{"formula": "Cs5Pb3F15", "sg": "R3m", "xc": "DFT-r2SCAN", "density [g cm⁻³]": 5.47, "formation energy with respect to competing phases [meV/atom]": 19, "cohesive energy (E_coh) [eV/atom]": 3.74}
{"formula": "Co7Fe16Y6", "sg": "Fm-3m, no. 225", "xc": "DFT-r2SCAN", "density [g cm⁻³]": 7.08, "formation energy with respect to competing phases [meV/atom]": 23, "cohesive energy (E_coh) [eV/atom]": 4.67, "electronic density of states at the Fermi level N(E_F) [per eV per atom]": 0.56}
{"formula": "Ruddlesden–Popper Ti3La2Na2O10", "xc": "DFT-PBE", "E_f [eV/atom]": -3.00}
{"formula": "Gd3NCl6", "sg": "P-1, no. 2", "xc": "r²SCAN+rVV10", "remark": "the magnetic order is undecided", "net spin moment [μB/atom]": 0.00}